[GGA-PBEsol] LaThCo4 (F-43m): modulus of rigidity = 38 GPa, elastic modulus = 104 GPa
[r²SCAN] FePd8 (301) (I4/mmm): E_vac − E_F = 5.03 eV
[r²SCAN] BaZnS2 (Pnma): E_b (hydrogenic donor) = 32.0 meV, orbit radius of a donor electron in the hydrogenic model = 13.3 angstrom, static relative permittivity ε_r screening a point charge = 17.2
[r²SCAN] Ba8Sr8Ca7MgMo8O48 (F-43m): net spin moment = 0.00 μB per atom
[r2SCAN, against HSE06's band edges] Bi2MoO6 (Aea2), interstitial Si: min(E_T − E_V, E_C − E_T) for the deepest defect level = 1.08 eV
[a fit to the RPA's screening (on r2SCAN's bands)] Rb2CdO2 (Pbcn): screening parameter = 1.28 Å⁻¹
[r2SCANh] LiCu8Al27As18Se18 (P-4m2): mean atomic volume = 22.2 A^3/atom
[r²SCAN] Sr2GaO3Br (P4/nmm): bulk modulus = 43 GPa
[r²SCAN] L12 Cu3Ag (Pm-3m): crystal density = 9.58 g cm⁻³, formation energy ΔE_cp relative to the most competing phases = 101 meV atom⁻¹, cohesive energy of the solid = 3.54 eV per atom, density of states at the Fermi energy = 0.29 per eV per atom
[r2SCAN+rVV10] HfZr3 (P63/mmc): modulus of rigidity = 47 GPa, elastic modulus = 122 GPa
[HSE] SrGa2Se4 (Cccm): calculated VBM–CBM gap = 2.78 eV
[r2SCAN+rVV10] Ga3Ru(NO2)4(NO3)16 (10-1) (C2) (remark: may be polar): surface energy = 0.25 J/m^2